Computed values

PBEsol gives K on the Si site (K_Si) in 4H-SiC (4H polytype, quasi-cubic Si site, q = +1, spin moment 2 μ_B) (remark: from a small supercell, whose images affect the defect strongly; one k-point may split these falsely by several percent) an on-site force constant of K (softest direction) of 7.6 eV/Å², an on-site force constant of K (intermediate direction) of 9.2 eV/Å² and an on-site force constant of K (stiffest direction) of 10.0 eV/Å².